DFT results

CrCoRh4Ga2 [P4/mmm] | r2SCAN | R(450 nm): 50 % | R(550 nm): 54 % | R(633 nm): 56 % | R(650 nm): 57 %
Sn4BiSb [Pmmm] | r²SCAN+rVV10 | R(450 nm): 86 % | R(550 nm): 83 % | R(633 nm): 79 % | R(650 nm): 80 %
Nb3PdAg [I4mm] | r2SCAN | R(450 nm): 58 % | R(550 nm): 58 % | R(633 nm): 60 % | R(650 nm): 60 %
Sc3P2S [Immm] | r2SCAN | R(450 nm): 34 % | R(550 nm): 32 % | R(633 nm): 30 % | R(650 nm): 30 %
CuInSn [C2/m] | r2SCAN | R(450 nm): 78 % | R(550 nm): 81 % | R(633 nm): 82 % | R(650 nm): 82 %
Zr3TiNb3N8 [R-3m] | r2SCAN | R(450 nm): 23 % | R(550 nm): 61 % | R(633 nm): 76 % | R(650 nm): 77 %
Pd4Ag3 [I4/mmm] | r2SCAN | R(450 nm): 56 % | R(550 nm): 62 % | R(633 nm): 64 % | R(650 nm): 64 %
La6As5Se [C2/m] | r²SCAN+rVV10 | R(450 nm): 30 % | R(550 nm): 31 % | R(633 nm): 33 % | R(650 nm): 33 %
La2IrAl3 [P63/mmc] | r2SCAN | R(450 nm): 57 % | R(550 nm): 57 % | R(633 nm): 58 % | R(650 nm): 58 %
Sc2Zn5Ga [Cmcm] | r2SCAN | R(450 nm): 43 % | R(550 nm): 51 % | R(633 nm): 60 % | R(650 nm): 62 %
SrMgAu10 [Pmmm] | r2SCAN | R(450 nm): 48 % | R(550 nm): 63 % | R(633 nm): 66 % | R(650 nm): 67 %
Mg3IrPd2Sn3 [P-62m] | r2SCAN | R(450 nm): 45 % | R(550 nm): 56 % | R(633 nm): 58 % | R(650 nm): 58 %